r²SCAN gives GdTl4SbTe2 in I4/mcm a net spin moment of 0.00 μ_B/atom. r²SCAN gives Hf4Ni3Au in Amm2 a net spin moment of 0.00 μ_B/atom. r²SCAN gives Fe₂MnN in #20 a net spin moment of 0.00 μ_B/atom. r2SCAN+U+rVV10 gives Rb2NiMnBr6 in I4/m a net spin moment of 0.30 μ_B/atom. r²SCAN gives Ag₅La₂Ca₃ in #166 a net spin moment of 0.00 μ_B/atom. r²SCAN predicts that CdPt in #123 has a net spin moment of 0.00 μ_B/atom. r2SCAN+U+rVV10 gives FeAgBr₄ in #112 a net spin moment of 0.83 μ_B/atom. r2SCAN+rVV10 predicts that BiTlPo₂ in #227 has a net spin moment of 0.00 μ_B/atom. LAK predicts that MgSrSi in #62 has a net spin moment of 0.00 μ_B/atom. r²SCAN predicts that NaCl-type barium telluride has a net spin moment of 0.00 μ_B/atom. r²SCAN predicts that TaRa₂TlO₆ in #225 has a net spin moment of 0.00 μ_B/atom. r²SCAN predicts that InAgTe in #129 has a net spin moment of 0.00 μ_B/atom. rev-vdW-DF2 predicts that BiPbO₂F in #156 has a net spin moment of 0.00 μ_B/atom. HSEsol gives AlCdGeN₃ in #4 a net spin moment of 0.00 μ_B/atom. r2SCAN+U gives MnLa₂O₄ in #139 (remark: the magnetic order is undecided) a net spin moment of 0.00 μ_B/atom. r2SCAN+rVV10 predicts that LiC₈I in #143 has a net spin moment of 0.00 μ_B/atom. PBE predicts that AlKPCl₇ in #146 has a net spin moment of 0.00 μ_B/atom. r²SCAN gives AgRa₂O₃ in #131 a net spin moment of 0.00 μ_B/atom. r2SCAN+rVV10 gives Sillén-type BiBaO₂Br a net spin moment of 0.00 μ_B/atom. PBE predicts that B20 cobalt monosilicide in #198 has a net spin moment of 0.00 μ_B/atom. r²SCAN gives Mo2N in I41/amd a net spin moment of 0.00 μ_B/atom. r²SCAN predicts that LiYSn in P63/mmc has a net spin moment of 0.00 μ_B/atom. r2SCAN+rVV10 gives AgRaO₂Br in #63 a net spin moment of 0.00 μ_B/atom. r²SCAN gives Ag₃RbO₂ in #67 a net spin moment of 0.00 μ_B/atom.